DFT results

Within r2SCAN, a Li$_{2}$Mg$_{3}$Ni(01$\bar{1}$1) slab [P$\bar{3}$m1] (no spin) is found to have a surface energy γ of 0.81 J/m².